Simulation summary

| Compound | Method | Remark | Result |
|---|---|---|---|
| Sb in the Cu matrix at +1 GPa and a temperature of 320 °C | LDA | positive pressure is hydrostatic tension | solute-vacancy binding energy 0.589 eV; exchange barrier 0.487 eV; activation energy of the solute's diffusion 1.62 eV; log10 of the solute's D in cm²/s -15.75 |
| Nb in Cu at 560 °C and −1.5 GPa | DFT (PBEsol) | positive pressure is hydrostatic tension | solute-vacancy binding energy 0.0972 eV; solute's relaxation volume 7.94 Å³; attempt frequency 4.64 THz |